At the SevenNet-l3i5+D3(BJ) (machine-learned potential) level, BaPb3O4 in Pm, monoclinic (remark: doubtful: the cell and its end members may not have kept one structure) shows an alloy formation enthalpy from the Pbcm parent compounds PbO and BaO of -20.13 meV/atom.